Calculated properties

Calculations on ZrTaSiGe in Pmm2, No. 25 (+1% biaxial strain in the (010) plane) with PBEsol yield an average DOS within approximately ±0.2 eV of the Fermi level of 0.443 states/eV per atom, a strain energy of 1.842 meV atom⁻¹ and a mean in-plane stress (negative in compression) of 1.815 GPa.